Calculated properties

CrNi15Zn4 [P4/mmm] by DFT (r2SCAN) -> net magnetic moment 0.20 μB/atom
tetragonal BaCaGa [No. 107] by DFT (r2SCAN) -> plasma frequency 2.27 eV, rms Fermi velocity 5.07 ×10⁵ m/s, resistivity times mean free path 51.8 ×10⁻¹⁶ Ω m², lowest plasma frequency 1.93 eV, highest plasma frequency 2.42 eV, resistivity times mean free path along best axis 45.0 ×10⁻¹⁶ Ω m²
Rh4SnAs3 [Imm2] by DFT (r2SCAN) -> states at Fermi level with spin-orbit coupling 0.36 per eV per atom
ScZn11Al [C2/m] by DFT (r2SCAN) -> interband ε2 (0.5 eV) 53, interband ε2 (0.75 eV) 39, interband ε2 (1 eV) 43, interband ε2 (1.25 eV) 38, interband ε2 (1.5 eV) 41, interband ε2 (2 eV) 42
orthorhombic Mn$_{7}$C$_{3}$ [No. 62] by DFT (r2SCAN) -> colour CIELAB (L*) 77, colour CIELAB (a*) -1, colour CIELAB (b*) 1, colour CIELAB (C*) 1
tetragonal Y$_{2}$MgAl$_{2}$ [No. 127] by DFT (r2SCAN) -> states at the Fermi level per eV per atom of its element (Y 4d) 0.86, states at the Fermi level per eV per atom of its element (Al 3p) 0.54
tetragonal WRhPt$_{2}$ [No. 119] by DFT (r2SCAN) -> formation energy -0.27 eV/atom
monoclinic BaMn(PO$_{4}$)$_{2}$ [No. 12] by r2SCAN+U -> bulk modulus 77 GPa